Calculations on Sc2GeHfO7 in Cm (under biaxial strain of +2% in the (001) plane) with r2SCAN yield a me* of 1.83 mₑ. With PBEsol, we obtain for MgZn3O4 in I-42m (-1.5% biaxial strain in the (001) plane) a strain along the (001) plane normal of 2.248 %. With PBEsol, we obtain for FeCoPtNi in Pmmm (-1.5% uniaxial strain parallel to [010]) (remark: doubtful) a Fermi-surface average of vF of 3.625 10⁵ m/s. With MACE-MPA-0 (machine-learned potential), we obtain for YGaN2 in P3m1 a V/N of 15.3 Å³ per atom. With r2SCAN, we obtain for SrCaTi2O6 in I-42m a lowest zone-center optical phonon frequency (negative if imaginary) of -92.02 1/cm. Calculations on Ba2SrTi3O9 in Cmmm (under biaxial strain of +1% in the (001) plane) with rigid-ion Morse (force field) yield a V/N of 12.7 Å³ per atom. Calculations on RuNi2Al6 in P-3m1 with LAK yield a V/N of 15.8 Å³ per atom. With HSE06, we obtain for ordered Sn0.125Si0.375Ge0.5 in Amm2 (-1.2% uniaxial strain parallel to [010]) a calculated direct gap Eg,dir of 0.771 eV. Calculations on MoSeTe in R3m (under biaxial strain of -2.4% in the (0001) plane) with PET-OMat-S+D3(BJ) (machine-learned potential) yield a strain energy of 14.87 meV per atom and an average in-plane normal stress (+ tensile, − compressive) of -4.754 GPa. With RPBE, we obtain for ordered Ga0.625Al0.375N in Cm (under biaxial strain of +2.4% in the (001) plane) a calculated direct gap Eg,dir of 2.290 eV. Calculations on a sheet of BiTeCl (-0.8% uniaxial strain along a shortest lattice vector) with SCAN yield a calculated direct gap Eg,dir of 2.067 eV. Calculations on B20 MnSi in P213 (+3% uniaxial strain along [110], other dimensions held) with PBEsol yield a calculated band-gap energy of 0.00 eV. Experimentally, unstrained MnSi (P213) has a band gap of 0 eV (a metal, no gap).